Calculated properties

crystal & case & method & remark & result \\
\hline
Ga solute at the Σ5(210)[001] STGB in bcc Mo & 1 solute atom per 0.89 nm² & RPBE & the same calculation in r2SCAN missed its lab check & E_seg at the most favorable segregation site, relative to a substitutional site in bulk Mo (negative if bound) -0.61 eV \\
NH₂ adsorbate on GaN(0001) with H atop three out of four surface Ga atoms & coverage 0.95 × 10¹⁴ cm⁻², molecular state & r²SCAN+rVV10 & the slab has an unscreened polarization field; at best metastable, as a reacted form is lower in r2SCAN+rVV10 & sum of the net atomic Bader charges over the adsorbate -0.01 e; adsorbate-induced shift of the vacuum level -0.74 eV; modulus of the adsorbate's Hirshfeld-projected spin magnetic moment 0.79 Bohr magnetons \\
H₂O₂ on Rh(111) precovered with C5HF6O2 (hfac) at 1.3 per nm² & 1.57 nm² cell, hfac: hexafluoroacetylacetonate & optB88-vdW//rev-vdW-DF2 & the same calculation in rev-vdW-DF2 missed its lab check on clean surfaces; an adsorbed state may be short-lived & adsorption energy, with more negative values meaning stronger binding -1.09 eV \\
SiF4 adsorbed on Pt(111) & - & detailed balance with unit sticking on optB88-vdW//rev-vdW-DF2 & the same calculation in rev-vdW-DF2 missed its lab check on binding energies & log10 of the desorption rate constant in s⁻¹ at 200 °C 12.1; log10 of the desorption rate constant in s⁻¹ at 300 °C 12.5; log10 of the desorption rate constant in s⁻¹ at 400 °C 12.7 \\